Formula & Symmetry & System & Theory & Remark & Result & measured \\
\hline
hexagonal α-Al2S3 & - & - & GGA-PBE & - & a-axis length 6.625 Å; lattice constant c 17.32 Å & a = 6.423, c = 17.83 Å (single crystal, X-ray diffraction) \\
ordered Ga0.5Al0.5As(010) surface & Cm, No. 8 & 10.0 Å thick film & HSE06@PBE & - & computed electronic band gap 2.05 eV & - \\
Ti3GeO8 & Imm2, No. 44 & - & GGA-PBE & doubtful: it includes the strain energy of another functional's geometry & E_f -2.59 eV/atom & - \\
L10 CoPt(101) surface & P4/mmm, No. 123 & 6.5 Å thick film & MACE-MPA-0 (machine-learned potential) & - & surface energy per unit area 1.79 J/m² & - \\
TaNbCN & R3m, No. 160 & Sb substitutional on Nb, substituted fraction x = 1/7 & GGA-PBE & - & a-axis length 3.173 Å; lattice constant c 15.65 Å; average distance from the dopant site to its 6 nearest neighbors 2.313 Å; lattice volume change on a per-atom basis 2.199 % & - \\
ordered GeS0.25Se0.75 & Pmc21, No. 26 & isolated sheet, 1L nanosheet & PET-MAD-S 1.6 (machine-learned potential) & doubtful: it includes the strain energy of another functional's geometry & E_f -0.14 eV/atom & - \\
Mo2SSeTe2 & P3m1 & neutral S-on-Se antisite, 24-atom cell & HSE06@PBE & - & computed largest E_g near the Fermi energy 0.949 eV; computed HOMO-LUMO gap 0.949 eV & - \\
PtCu2Al2 & C2/m, No. 12 & - & EAM (force field) & without LO-TO splitting & highest-frequency Γ mode without LO–TO splitting 311 1/cm & - \\
CoCuAl(110) surface & F-43m, No. 216 & 7.7 Å thick film & GGA-PBEsol & - & WF 4.45 eV & - \\
TiO2-II(100) surface & - & 11.3 Å thick film & WC & doubtful: it includes the strain energy of another functional's geometry & surface energy per unit area 1.31 J/m² & TiO2 (rutile, P42/mnm): mean surface energy = 2.2 J/m² (calorimetry) \\
Cd3Se2Te & P3m1, No. 156 & - & GGA-PBE & - & computed HOMO-LUMO gap 0.160 eV & - \\
ordered In0.5Ga0.5As(100) surface & Pmn21, No. 31 & 12.4 Å thick film & r²SCAN & - & mean NN distance 2.486 Å; separation of the film's two opposite outermost atomic planes 11.13 Å; shortest interatomic distance d_min 2.405 Å & - \\
KHgSb & P-6m2 & - & r²SCAN & doubtful & density of states within about 0.4 eV of the Fermi energy 0.064 states/eV per atom & - \\
V10B4PbSi & I422, No. 97 & - & PET-OMAD-S (machine-learned potential) & - & E_f -0.48 eV/atom & - \\
B2NP(11-20) surface & R3m, No. 160 & 7.3 Å thick film & optB88-vdW & - & VBM depth below vacuum 5.25 eV & - \\
CoAg(11-20) surface & P-6m2, No. 187 & 5.3 Å thick film & GGA-PBEsol & - & density of states within about 0.2 eV of the Fermi energy 1.071 states/eV per atom; spin polarisation in the vicinity of the Fermi level -64.38 %; maximum atom-resolved spin moment 1.791 μ_B & - \\
Au2In3Sn & R-3m & (10-11) surface, 12.0 Å film & vdW-DF-C09 & - & density of states within about 0.2 eV of the Fermi energy 0.384 states/eV per atom & - \\
ordered Mg0.25Cd0.25Zn0.5S(11-20) surface & P3m1, No. 156 & 9.9 Å thick film & GGA-PBE & - & electron affinity (EA) 3.79 eV & - \\
Ni2Ge3 & P-3m1 & - & GGA-PBE & without LO-TO splitting & highest-frequency Γ mode without LO–TO splitting 190 1/cm & - \\
MgBrI & - & isolated sheet & revPBE+D3(BJ) & doubtful & electron affinity (EA) 2.03 eV & - \\
AuNi3Sn4 & P2/m & - & GGA-PBE & doubtful: it includes the strain energy of another functional's geometry & E_f -0.21 eV/atom & - \\
1T-TiSe2 & - & isolated sheet, 4-layer-thick film & PBE+D3(BJ) & - & WF 5.34 eV & - \\
Co2PtCu(110) surface & Pmmm, No. 47 & 4.2 Å thick film & GGA-PBEsol & - & mean NN distance 2.450 Å; separation of the film's two opposite outermost atomic planes 2.254 Å; shortest interatomic distance d_min 2.372 Å & - \\
W & Im-3m, No. 229 & Mo substitutional, substituted fraction x = 1/32 & BLYP & - & density of states within about 0.4 eV of the Fermi energy 0.494 states/eV per atom & - \\